Computed values

1. HgRbSbSe3(111) slab in P2_1/c, top layer RbHgSe, then Se: r²SCAN+rVV10 scalar surface stress ½ Tr f (positive if tensile) 0.1 N/m
2. Sc5Te2 in Cmcm, (001) surface, ending in Sc5Te2 over Sc5Te2: r2SCAN shift of the outer Te atoms toward the vacuum, relative to the slab midplane 0.05 angstrom
3. Sc2Te3 in Fddd, tellurium-site fluorine, Wyck. 16e, frac. coords [0.38, 0.12, 0.12]: r²SCAN+rVV10 with HSE06 band edges (+/0) level relative to the valence band maximum 0.59 eV, donor ionization energy (+/0) 0.01 eV
4. TbSF in P4/nmm, sulfur-site bromine: HSE06 (remark: 4f levels left out) (+/0) level relative to the valence band maximum 2.15 eV, donor ionization energy (+/0) 0.02 eV
5. θ-Al2O3 in C2/m, phosphorus interstitial migration, q=+5: r2SCAN (remark: r2SCAN's barrier changed by +0.41 eV from the smaller supercell to the larger, so it may not be converged in the cell's size; In r2SCAN a form with the displaced host atom further from the guest, or the host further rearranged, lies up to 0.6 eV below the lowest compact form) migration barrier height along [0 1 0] 2.92 eV, upper limit of the migration energy within the (1 0 0) plane 3.32 eV, upper-bound migration barrier for 3D percolation 3.68 eV
6. trigonal K2GeF6, potassium vacancy defect, optimal growth conditions for forming the defect: r²SCAN with HSE06 band edges (remark: further charges may be stable) formation energy (EF = Eg/2) -0.97 eV
7. Mn2CoAl3 in P4/mmm, (001) surface, ending in Al over Co and, on the other side, ending in Mn over Al and Mn: r2SCAN average surface energy 1.95 J/m², mean tensile surface stress τ (in-plane average) -1.2 N/m
8. C12H14O16Zn3(001) slab in P-1, top layer HO, then O, from the bulk band edges: HSE06 electron affinity (EA) 1.4 eV
9. double perovskite WNiBa2O6, neutral barium vacancy defect, μ_Ba at the Ba-rich limit: r²SCAN+U ΔEf 10.0 eV
10. ScSr3P3 in P2_1/c, interstitial strontium: r²SCAN+rVV10 with HSE06 band edges (remark: further charges may be stable) number of unpaired spins in charge state +2 0.00, number of unpaired spins in charge state +1 1
11. SrTeO4 in Pbcn, interstitial oxygen, optimal growth conditions for forming the defect: r²SCAN with HSE06 band edges (remark: further charges may be stable) formation energy (EF = Eg/2) 2.71 eV
12. m-ZrO2, zirconium-site aluminum adjacent to zirconium-site magnesium: HSE06 (remark: the host may rearrange around Al_Zr–Mg_Zr(-1)) (-/3-) level relative to the valence band maximum 1.98 eV, (-/3-) level's depth below the conduction band minimum 3.23 eV